Computed values

Task: estimate the DFT-LDA result for a 4-layer stack of WS2 in AbA CaC AcA CaC stacking (sites lettered from the bottom, anions in capitals) (remark: not checked against measurements).
Answer: interlayer spacing between layers 1 and 2 from the bottom (nearest atomic planes) 2.942 Å, interlayer spacing between layers 2 and 3 from the bottom (nearest atomic planes) 2.950 Å and interlayer spacing between layers 3 and 4 from the bottom (nearest atomic planes) 2.946 Å

Q: What does rev-vdW-DF2 give for a 5-layer stack of BN in Ab Bc Ab Ca Ab stacking (sites lettered from the bottom, anions in capitals) (remark: not checked against measurements)?
A: The interlayer spacing between layers 1 and 2 from the bottom (nearest atomic planes) is 3.272 Å, the interlayer spacing between layers 2 and 3 from the bottom (nearest atomic planes) is 3.261 Å, the interlayer spacing between layers 3 and 4 from the bottom (nearest atomic planes) is 3.259 Å and the interlayer spacing between layers 4 and 5 from the bottom (nearest atomic planes) is 3.269 Å.

Task: estimate the rev-vdW-DF2 result for a stack of MoS2, MoS2 and WS2 (bottom to top) in AbA CaC BcB stacking (sites lettered from the bottom, anions in capitals, strained to a common lattice) (remark: not checked against measurements).
Answer: interlayer spacing between layers 1 and 2 from the bottom (nearest atomic planes) 3.017 Å and interlayer spacing between layers 2 and 3 from the bottom (nearest atomic planes) 3.032 Å

Task: estimate the r2SCAN+rVV10 result for a 5-layer stack of WSe2 in AbA BcB CaC AcA CbC stacking (sites lettered from the bottom, anions in capitals).
Answer: interlayer spacing between layers 1 and 2 from the bottom (nearest atomic planes) 3.278 Å, interlayer spacing between layers 2 and 3 from the bottom (nearest atomic planes) 3.271 Å, interlayer spacing between layers 3 and 4 from the bottom (nearest atomic planes) 3.259 Å and interlayer spacing between layers 4 and 5 from the bottom (nearest atomic planes) 3.280 Å